Calculated properties

AlNi$_3$ (Pm-3m, no. 221), randomly distributed substitutional Al on Ni sites, 2.9 per 100 lattice sites, i.e. 4% of the Ni sublattice, ferromagnetic initialization
functional: LDA on PBEsol geometries
remark: any ferromagnetism of this host is weak, and may not be real
site-averaged absolute magnetic moment: 0.03 μ_B
largest absolute magnetic moment on any atom: 0.11 μ_B